[DFT (PBEsol)] antipolar orthorhombic (Pbca) Hf0.5Zr0.5O2 with Al on 3.12% of the cation sites, Y on 3.12% of the cation sites and compensating vacancies on 1.56% of the O sites, stress-free, one quasi-random Hf15Zr15AlYO63 cell (remark: not checked against measurements): shortest edge of the pseudocubic cell = 5.011 Å, middle edge of the pseudocubic cell = 5.067 Å, longest edge of the pseudocubic cell = 5.225 Å
[ωB97M(2) with measured sublimation enthalpies] reaction Ru(chd)(CO)3(g) + 3 O3(g) → Ru(s) + C6H6(g) + 3 CO2(g) + H2(g) + 3 O2(g), chd: 1,3-cyclohexadiene (remark: the same calculation in ωB97M-V missed its lab check): reaction enthalpy at 298 K = -12.27 eV
[r2SCAN meta-GGA] F interstitial in amorphous In-Ga-Zn-O (In:Ga:Zn = 4:1:1), site where it relaxes to a fluoride ion in charge state -1, F coordinated to two In atoms at 2.11 and 2.18 Å, EF at the CBM, relative to ½F2 (remark: a learned potential made the glass; not checked against measurements; one site in one model): formation energy (charge -1) = -3.22 eV
[r2SCAN+rVV10] Cl-covered Si(001)-2×1, reaction GeH2(g) + Cl* → GeH2Cl* (insertion in a surface bond) at a surface Ge atom next to Ge, 2.36 nm² cell: Ge-Ge distance at the transition state (a bond that the reaction forms) = 3.16 Å, Ge-Cl distance at the transition state (a bond that the reaction forms) = 3.33 Å, Ge-Cl distance at the transition state (a bond that the reaction breaks) = 2.20 Å, lower bound on the transition state's imaginary frequency = 49 cm-1
[r2SCAN-D4//PBE0-D3(BJ)] gas-phase reaction GaEtCl2 → GaHCl2 + C2H4 (remark: the same calculation in ωB97M-V missed its lab check): activation enthalpy at 298 K (one step) = 185.0 kJ/mol
[r2SCAN+rVV10] bare W(110), tetrakis(tert-butoxo)hafnium adsorbed on a full inhibitor layer of (dimethylamino)trimethylsilane (bound by SiMe3(NMe2) → SiC5H14N* + ½ H2; 2.0 per nm²), 1.48 nm² cell: shortest distance from the molecule's H to an inhibitor's H = 2.21 Å, height of the precursor's Hf above the undisturbed layer's top heavy atom = 2.8 Å, net Bader charge of the adsorbed molecule = -0.01 e
[DFT (PBEsol)] NH2/H-terminated Si(100)-(2×1) (one of each per dimer, all NH2 on the same side of the dimer row), band of the bend of SiH bonded to three Si (6 modes per cell) at the reacting site before the step N-H* + HfCl4 → N-HfCl3* + HCl, cell area 1.2 nm² (remark: not checked against measurements): infrared intensity (per cell, field normal to the surface) = 0.8 km/mol
[LAK on r2SCAN geometries] In-Zn-O in the amorphous phase (In:Zn at. ratio 1:3), O atom (bonded to 1 In and 3 Zn at 1.93 to 2.26 Å), undefected host, quenched structure no. 1 (remark: such values missed their lab check; a learned potential made the glass): quadrupole coupling C_Q of ¹⁷O = 3.00 MHz
[transition-state theory on rev-vdW-DF2//r2SCAN+rVV10] pristine TiN(100), bis(ethylbenzene)molybdenum adsorbed on a full inhibitor layer of 3-hexyne (bound by hexyne → C6H9* + ½ H2; 2.8 per nm²), less one molecule per cell,, cell footprint 1.78 nm², gas pressure set to 10 Pa (remark: not checked against measurements; a structure isn't fully relaxed; with estimated vibrations): log10 of the equilibrium fractional coverage by the intact molecule, ignoring reactions (250 °C) = -7.2
[HSE06-D3(BJ)//r2SCAN+rVV10] α-cristobalite SiO2(101) with 4.9 single silanols per nm², reaction O-SiH2I* + NH2 → O-SiHI* + NH3 (hydrogen abstraction by a radical; following O-H* + SiH2I2 → O-SiH2I* + HI; the grafted Si is bonded to one O of the surface), 1.63 nm² cell: lowest unoccupied level of the slab (after the step, with any gaseous product gone, relative to vacuum) = -3.35 eV
[r2SCAN-D4/SMD//B3LYP-D4] conversion of S(O)2(OH)(OOH) and SiH(SiH3)3 to H2SO4 and Si(OH)(SiH3)3 in an aqueous medium, solutes in molecular (undissociated) form, 1 M in pure water, implicit solvation only (remark: checked against only a few measurements): Gibbs energy of reaction at 25 °C = -402.3 kJ/mol
[harmonic transition-state theory on optB88-vdW//rev-vdW-DF2] RuH(PF3)4* → Ru(PF3)4* + H* on the Al-terminated RuAl(100) surface (remark: the same calculation in rev-vdW-DF2 missed its lab check on barriers; only an estimate, as no saddle converged): log10 of the forward rate constant in s⁻¹ (200 °C) = 12.9, log10 of the forward rate constant in s⁻¹ (300 °C) = 12.9, log10 of the forward rate constant in s⁻¹ (400 °C) = 12.9, log10 of the backward rate constant in s⁻¹ (300 °C, per site at unit coverages) = 7.4
[ωB97X-D3(BJ)] exchange reaction WF6(g) + Al(C2H5)3(g) → W(C2H5)F5(g) + Al(C2H5)2F(g): reaction entropy at 298 K and 1 bar = 29.6 J/(mol K), zero-point contribution to the reaction enthalpy = 2.4 kJ/mol
[B2GP-PLYP-D3(BJ)//ωB97X-D3(BJ)] gaseous SnCl3, name: tin trichloride (remark: not checked against measurements): vertical ionization energy = 9.60 eV, adiabatic ionization energy = 8.68 eV, vertical electron affinity = 3.35 eV, adiabatic electron affinity = 4.13 eV, anion vertical detachment energy = 4.59 eV
[PBEsol on r2SCAN+rVV10 geometries] short-circuited capacitor of tetragonal P4mm PbTiO3(001) with Ru-terminated RuAl(001) electrodes, thickness 17 cation planes, terminated by PbO, RuAl in the CsCl structure strained to match the ferroelectric, abrupt junctions, single-domain state (remark: the same calculation in HSE06 missed its lab check; the electrode is strained by up to 8.0%): electron barrier (interface that the polarization points away from) = 0.32 eV, electron barrier (interface that the polarization points toward) = 0.45 eV, hole barrier (interface that the polarization points away from) = 1.39 eV, hole barrier (interface that the polarization points toward) = 1.26 eV
[ωB97X-D3(BJ)] the gas-phase oxidative addition Ir(CH2CHCH2)(CO)2 + SiH2Cl2 → Ir(CH2CHCH2)(SiH2Cl)Cl(CO)2: activation entropy at 298 K and 1 bar (from separated reactants, singlet path) = -186.5 J/(mol K), zero-point contribution to the activation enthalpy (from separated reactants, singlet path) = 4.2 kJ/mol
[PBEsol on rescaled r2SCAN geometries] Ta [Im-3m], free-standing 0.94 nm thick (110) film, 4 atomic layers: density of states at the Fermi level = 1.26 states/(eV atom)
[HSE06 on r2SCAN geometries] amorphous InGaZnO4, O atom (bonded to 2 In, 1 Ga and 1 Zn; 3.87 Å from the defect) at an O vacancy holding one H (charge +1; as H on metal; the missing O was bonded to 1 In, 1 Ga and 1 Zn; nearest metals In at 1.9 Å, Ga at 2.3 Å, Zn at 2.4 Å, In at 2.8 Å and In at 3.4 Å) (remark: such values missed their lab check; a learned potential made the glass): quadrupole coupling C_Q of ¹⁷O = -2.36 MHz
[rev-vdW-DF2//r2SCAN+rVV10] SiH4 on fluorinated rutile GeO2(110) (5.6 terminal F and 5.6 bridging F per nm²), coverage 0.93 per nm², reacted: split into SiH2F2 (with F2 from the surface, unbound) and H2 (unbound), 2 Si-H bonds opened and 1 H-H bond formed (remark: not checked against measurements; electrons probably enter the slab's conduction band, so it's sensitive to the cell and method; depends on the slab's thickness; other products may be lower): reactive adsorption energy from the gas (negative if exothermic) = -1.31 eV
[HSE06 hybrid DFT] CoGa3 [P42/mnm], DFT-r2SCAN optimised crystal structure: ballistic conductance per area (across the (001) plane) = 0.216 ×10¹⁵ S/m², ballistic conductance per area (across the (100) plane) = 0.212 ×10¹⁵ S/m², ballistic conductance per area (across the (110) plane) = 0.198 ×10¹⁵ S/m², ballistic conductance per area (across the (101) plane) = 0.203 ×10¹⁵ S/m², ballistic conductance per area (across the (111) plane) = 0.207 ×10¹⁵ S/m²
[r2SCAN+rVV10] TiO2 (anatase, 8 f.u.) with Al on 2 of the Ti sites and F on 2 of the O sites, minimum-energy configuration among those examined, symmetry P2221, at zero applied stress (remark: not checked against measurements): share of O in the valence band edge = 0.96, share of Ti in the conduction band edge = 0.98
[r2SCAN meta-GGA] wurtzite GaN [P63mc], vacancy of Ga, net spin 2 μB at charge -1 and 1 μB at charge -2 (remark: such energies were too low in their lab check): vertical emission energy if radiative (electron capture at charge -1) = 0.66 eV, vertical photoionization energy (electron release from charge -2) = 1.33 eV, vertical emission energy if radiative (hole capture at charge -2) = 1.04 eV, vertical photoionization energy (hole release from charge -1) = 1.70 eV
[ωB97M-V/SMD//B3LYP-D4] the aqueous cleavage of the In-O bond of InF2(H2O)-OIn(OH)2(H2O) (a cluster model of In2O3) by HCl, 3 further explicit waters, etchant at 1 mol/L, its parts already together, a path on which the metal first binds the new group (remark: this method missed its lab check; includes the metal's uptake of water; the metal may hold too few waters; forms with a further bridge, which can be much lower, were left out): Gibbs energy of the reactant complex relative to the separated reactants (25 °C) = -117.9 kJ/mol, Gibbs energy of the first transition state relative to the separated reactants (In-Cl forms, 25 °C) = -70.7 kJ/mol, Gibbs energy of the intermediate relative to the separated reactants (with the bond whole and a new group other than water on the metal, 25 °C) = -128.6 kJ/mol, Gibbs energy of the second transition state relative to the separated reactants (In-O breaks, 25 °C) = -75.1 kJ/mol, Gibbs energy of the product complex relative to the separated reactants (25 °C) = -81.8 kJ/mol
[LAK + Boltzmann transport with a constant mean free path] LaIrAs [I41md], r2SCAN structure (remark: the same calculation in r2SCAN missed its lab check; a component's sign depends on the scattering that is assumed): ordinary weak-field Hall coefficient at 295 K (negative if electron-like) (field along a) = 3.54 ×10⁻¹⁰ m³/C, ordinary weak-field Hall coefficient at 295 K (negative if electron-like) (field along c) = 0.649 ×10⁻¹⁰ m³/C, ordinary weak-field Hall coefficient at 295 K (negative if electron-like) (averaged over directions) = 2.58 ×10⁻¹⁰ m³/C
[r2SCAN with semicore states] amorphous In2O3, O atom (bonded to 4 In at 2.15 to 2.27 Å), defect-free, quenched sample 3 (remark: such values missed their lab check; a learned potential made the glass): quadrupole coupling C_Q of ¹⁷O = -1.70 MHz
[scalar-relativistic r2SCAN] an isolated pair of neutral Ca and Bi atoms, lowest electronic state found, the interaction energy over the bare nuclei's repulsion (remark: not checked against measurements; lacks spin-orbit coupling, which matters here): screening function (1.1 Å apart) = 0.00636, screening function (1.2 Å apart) = 0.00478, screening function (1.3 Å apart) = 0.00360, screening function (1.4 Å apart) = 0.00267, screening function (1.5 Å apart) = 0.00197, screening function (1.6 Å apart) = 0.00145
[HSE06 hybrid DFT] sinoite (N2OSi2), Si-site Cu, q = +1, S = 2, approximate C1 symmetry: net spin on all the Cu atoms = 0.88 electrons, net spin on all the N atoms = 2.73 electrons, net spin on all the O atoms = 0.36 electrons, net spin on all the Si atoms = 0.03 electrons
[RPBE] L12 Ir3Sc [Pm-3m] (remark: not checked against measurements): Fermi surface area summed over both spins = 48.3 Å⁻², mean Fermi velocity = 4.99 ×10⁵ m/s, density of states at the Fermi level = 1.26 states/(eV atom)
[r2SCAN+rVV10] zirconium atom replacing molybdenum in a free-standing 2H-MoS2 monolayer (remark: a lower bound, as the guest's own compounds aren't counted; not checked against measurements): formation energy when neutral (Mo-rich, with Zr from hcp Zr) = -0.41 eV, formation energy when neutral (S-rich, with Zr from hcp Zr) = -3.18 eV
[transition-state theory on HSE06-D3(BJ)//r2SCAN+rVV10] amorphous HfO2 with 6.7×10¹⁴ OH/cm², reaction MoCl5 → MoCl4* + Cl* at a full inhibitor layer of bis(dimethylamino)dimethylsilane (bound by SiMe2(NMe2)2 + H* → SiC4H12N* + C2H7N; 1.7 per nm²), cell footprint 1.19 nm², gas pressure set to 10 Pa (remark: not checked against measurements; a higher saddle may lie on the way; an unconfirmed saddle; its electronic state is in doubt; one patch of a glass that a learned potential made; with estimated vibrations): Arrhenius activation energy of the reaction from the adsorbed state (400 °C) = 0.32 eV, log10 of the rate constant of the reaction from the adsorbed state in s⁻¹ (400 °C) = 8.8, log10 of the forward rate per site in s⁻¹, ignoring the reverse reaction (400 °C) = 2.0
[TASK on r2SCAN+rVV10 geometries] 2H-WS2:V (P63/mmc, [V] = 3.7×10²⁰ cm⁻³, 2% of W sites), bulk layered host at its undoped r2SCAN+rVV10 lattice constants, regularly spaced neutral dopants, without spin-orbit effects (remark: not checked against measurements): energy of the conduction valley at 0.25 of the way from K to H relative to the band edge (undoped host) = 0.022 eV, change on doping in the energy of the conduction valley at 0.25 of the way from K to H relative to the band edge = -0.015 eV
[r2SCAN+rVV10] wurtzite AlN:Mg,Zr (25 cation% Mg, 25 cation% Zr, dopants filling adjacent basal cation planes sequentially), Al24Mg12Zr12N48 supercell, zero stress: mean Born effective charge of N (perpendicular to c) = -2.76 e, mean Born effective charge of N (along c) = -2.83 e